According to r²SCAN, Ti3Ni3Sb4 (I-43d) has a magnetization M of 0.00 μ_B/atom.
At the r2SCAN+rVV10 level, cubic PaS3 (No. 221) shows a magnetization M of 0.00 μ_B/atom.
According to r2SCAN+rVV10, trigonal Pb3SnSe3I2 (No. 156) has a magnetization M of 0.00 μ_B/atom.
At the r2SCAN+rVV10 level, tetragonal Li5InO4 (No. 121) shows a magnetization M of 0.00 μ_B/atom.
According to r2SCAN+rVV10, rhombohedral Rb3(CO3)F (No. 160) has a magnetization M of 0.00 μ_B/atom.
According to r²SCAN, Na3CoH6 (R-3) has a magnetization M of 0.00 μ_B/atom.
According to r²SCAN, cubic LiPd2Pb (No. 225) has a magnetization M of 0.00 μ_B/atom.
According to LDA, tetragonal BaZn2WN4 (No. 121) has a magnetization M of 0.00 μ_B/atom.
According to LDA, orthorhombic praseodymium scandium oxide (remark: 4f moments left out) has a magnetization M of 0.00 μ_B/atom.
At the optB86b-vdW level, GeTe (I4mm) shows a magnetization M of 0.00 μ_B/atom.
At the HSE06 level, rhombohedral CdSnTeO6 (No. 146) shows a magnetization M of 0.00 μ_B/atom.
According to r²SCAN, LiRuGa2 (Fm-3m) has a magnetization M of 0.00 μ_B/atom.